Crystal & Symmetry & System & Functional & Remark & Result \\
\hline
CrFeIr2 & Pmmm & +3% biaxial strain in the (001) plane & HISS & - & theoretical band gap 0.00 eV \\
Pu$_4$SeS$_3$ & Pm$\bar{3}$m & ε$_{biax}$ = +0.8% in the (001) plane & HSEsol & - & magnetic moment per atom 2.93 Bohr magnetons per atom \\
Mg$_6$O$_5$Se & C2/m & - & DFT (PBEsol) & - & isotropic shear modulus μ (Hill approximation) 70.25 GPa; polycrystalline Young's modulus (Hill) 177.0 GPa; Poisson's ratio (Voigt–Reuss–Hill average) 0.260; isotropic aggregate V$_P$ 7.588 km s⁻¹; S-wave velocity of the polycrystalline material 4.320 km s⁻¹ \\
C$_2$N$_2$Te$_2$ & P2$_1$2$_1$2$_1$ & at a pressure of 4 GPa & rev-vdW-DF2 & - & average volume per atom 19.5 Å^3/atom \\
Sb$_3$GaN$_4$ & P3m1 & in the unit cell of In$_3$GaN$_4$ & DFT (r2SCAN) & without LO-TO splitting & highest-frequency Γ mode without LO–TO splitting 678 cm⁻¹ \\
platinum monosilicide & C2/m & - & DFT (r2SCAN) & - & density of states within about 0.2 eV of the Fermi energy 0.273 states/eV per atom; isotropic shear modulus μ (Hill approximation) 37.00 GPa; polycrystalline Young's modulus (Hill) 103.5 GPa; Poisson's ratio (Voigt–Reuss–Hill average) 0.398; isotropic aggregate V$_P$ 4.312 km s⁻¹; S-wave velocity of the polycrystalline material 1.774 km s⁻¹ \\
Cr$_6$V$_7$ & R$\bar{3}$m & ε$_{biax}$ = +3% in the (0001) plane & DFT (r2SCAN) & doubtful: the average over energy may be far from the value at the Fermi level itself, and can even change the other way & density of states within about 0.4 eV of the Fermi energy 0.936 states/eV per atom \\
HfFeLaBaO$_6$ & I$\bar{4}$ & - & vdW-DF2 & not the ground state & largest on-site spin moment 3.945 μ_B \\